Simulation summary

pentatitanium trisilicide in No. 193, solute Ru atoms, rich limits set by the pure elements or spontaneous vacancies, ignoring other compounds; optB86b-vdW on r²SCAN geometries (remark: the same calculation in r2SCAN missed its lab check); Ti-rich equilibrium activation enthalpy of diffusion via V_Ti, with its most stable site as the zero of energy 5.99 eV; equilibrium E<sub>a</sub> for Ti-vacancy-assisted diffusion from the ground-state site, Si-rich 4.39 eV
dititanium nitride in No. 136, solute Sn atoms, rich limits set by the pure elements or spontaneous vacancies, ignoring other compounds; optB86b-vdW on r²SCAN geometries (remark: the same calculation in r2SCAN missed its lab check; this route is in doubt); Ti-rich equilibrium activation enthalpy of diffusion via V_Ti, with its most stable site as the zero of energy 4.79 eV; equilibrium E<sub>a</sub> for Ti-vacancy-assisted diffusion from the ground-state site, N-rich 2.61 eV